First-principles data

InAuCuBi in P3m1, (11-20) surface, 4.3 Å film | rev-vdW-DF2 (remark: doubtful) | density of states N(E) averaged over approximately EF ± 0.2 eV 0.570 states/eV per atom
Cs2Ga2P2O in No. 12 | SevenNet-l3i5 (machine-learned potential) | atomic volume 27 Å^3/atom
WMo2Se6, neutral antisite Se on the Mo sublattice (Se_Mo) (site 1 of 2) in a sheet, relative to the pure elements, supercell of 27 atoms | AM05 (remark: doubtful: it includes the strain energy of another functional's geometry) | ΔEf 5.5 eV
chalcopyrite CuBS2, Ti-on-Cu substitution (Ti_Cu), 10% Ti doping | r2SCAN meta-GGA | unit cell dimension a 5.029 Å | c 9.009 Å | ⟨d⟩ from the doped site to its 4 NNs 2.376 Å | lattice volume change on a per-atom basis 1.306 %
ordered GeS0.25Se0.75 in No. 7, Sb-on-Se substitution (Sb_Se) (site 2 of 3), 1 out of 12 | DFT-LDA (remark: doubtful: it includes the strain energy of another functional's geometry) | ΔE_sub 1.4 eV
MnPtCuAl, (110) slab, ~11 Å thick, outermost Al replaced by Ga | PBEsol+DMFT | largest paramagnetic-state d-shell local moment at long times 3.898 μB | largest equal-time local magnetic moment of any d shell 3.985 μB
CaAu2Zn5 in No. 71, (010) facet, thickness t = 11.1 Å | SevenNet-l3i5 (machine-learned potential) | surface energy per unit area 0.7 J m⁻²
TaNb2Si6 in No. 21, (001) facet, thickness t = 6.6 Å | r2SCAN meta-GGA | density of states N(E) averaged over approximately EF ± 0.2 eV 0.791 states/eV per atom
La2ZnPtO6 in P21/c | HSE06 hybrid DFT | calculated maximum gap around the Fermi energy 3.399 eV | calculated HOMO-LUMO energy gap ΔEHL 3.399 eV
MnZnFe4O8 in F-43m, neutral F interstitial, 28-atom cell | DFT (PBEsol) | density of states N(E) averaged over approximately EF ± 0.4 eV 0.664 states/eV per atom | spin polarization near the Fermi level -80.67 % | total spin magnetic moment of the cell 17 μB | largest on-site spin moment 3.643 μB
VSn2Se6 in No. 148, 2D sheet, 2L | r2SCAN+rVV10 | calculated band gap Eg 0.0 eV
La2Au3AgAl4 in No. 115 | r2SCAN meta-GGA | unit cell dimension a 4.438 Å | c 10.59 Å
VZn3Pt5 in No. 44 | r2SCAN meta-GGA | density of states N(E) averaged over approximately EF ± 0.4 eV 0.612 states/eV per atom
Ru3Co3Ni2Al4 in No. 10 | DFT (PBEsol) | net magnetization 0.1 μB/atom
cerium monoantimonide (CeSb) in No. 225, (110) facet, thickness t = 6.6 Å | DFT (PBEsol) | surface energy per unit area 1.2 J m⁻²
BaMg2Sb2 in I4/mmm | r2SCAN meta-GGA | calculated maximum gap around the Fermi energy 0.745 eV | calculated HOMO-LUMO energy gap ΔEHL 0.745 eV